## PdSn4 in P4/nbm, (101) surface, 8.5 Å film
HSE06 hybrid DFT results
calculated band gap: 0.0 eV

## TaCl3Br in Immm, Va_Cl (q = 0) center (1-fold site), 30-atom cell
r2SCAN+D3(BJ)-ATM results
calculated max. energy gap near EF: 1.196 eV
calculated gap between the highest occupied and lowest unoccupied levels: 0.299 eV

## pseudobrookite-type Sc2TiO5
SevenNet-l3i5+D3(BJ) (machine-learned potential) results
ΔEf: -3.4 eV/atom

## Co5Pd3 in Amm2
DFT (PBEsol) results
ρ_calc: 10.50 g/cc
average nearest-neighbor distance: 2.501 Å
length of lattice vector a: 4.150 Å
lattice constant b: 5.203 Å
cell parameter along the c axis: 8.994 Å
average distance from Co to its 12 nearest neighbors: 2.573 Å